Calculated properties

TASK gives a regular C-C bond with added 2 F near the interface of SiO2 on the polar faces of 4H-SiC (model 4) (1.1 Å inside 4H-SiC from interface 1, SiO2/4H-SiC on the (0001) Si face) (remark: one site in one model; a metastable level in HSE06; the passivant doesn't stay bonded at the defect; the defect moves or rebonds away from this site; the same calculation in HSE06 missed its lab check) a 0/-1 CTL referenced to the 4H-SiC VBM of 1.08 eV and a -1/-2 CTL referenced to the 4H-SiC VBM of 1.41 eV.